Computed values

compound; space group; case; theory; remark; substitution energy [eV]
TiMoS2Se2; P3m1; Cl substitutional on S (Cl_S) (next to 3 Mo), on 1 of 8 sublattice sites; rVV10; -; 0.4
InGaPAs; R3m; Te substitutional on As (Te_As) (next to 4 Ga), on 1 of 8 sublattice sites; GGA-PBEsol; doubtful; 0.6
Sn2GeSi5; Cmm2; Ga substituting for Si (site 3 of 3), 1 in 20; PET-OMat-S (machine-learned potential); -; 0.0
columbium carbide; I4/mmm; B substitutional on C (B_C), +1.6% biaxial strain in the (001) plane, 1/16 doping; BLYP; doubtful: it includes the strain energy of another functional's geometry; 0.2